Calculated properties

HfZrO4 (space group P21), H at the O position (H_O), ordered alloy, substitution at a 2a site surrounded by 2 zirconium, 1 hafnium and 1 oxygen atoms, on average 2.21 Å away / DD-RSH-CAM / H–Zr nearest-neighbour bond length for charge +1: 2.13 angstrom / displacement of H from the lattice site in charge state +1: 0.04 angstrom / H–Zr nearest-neighbour bond length for charge 0: 2.07 angstrom / displacement of H from the lattice site in charge state 0: 0.14 angstrom / H–Zr nearest-neighbour bond length for charge -1: 2.03 angstrom / displacement of H from the lattice site in charge state -1: 0.49 angstrom